Within HISS, the (110) facet of AlGaNP (space group Pmc21) (12.1 Å thick) is found to have a calculated minimum vertical band gap of 2.490 eV.
An atomically thin sheet of HgTeSe2 (space group C2/m) (2-layer slab) was studied in GW (G₀W₀@r2SCAN), where its calculated minimum vertical band gap equals 1.777 eV.
Within TM, the (110) facet of SrHN (space group Cmcm) (12.0 Å thick) is found to have a calculated minimum vertical band gap of 1.098 eV.
Within PBEsol, the (010) facet of Cd2STe (space group Pmc21) (7.5 Å thick) is found to have a calculated minimum vertical band gap of 0.924 eV.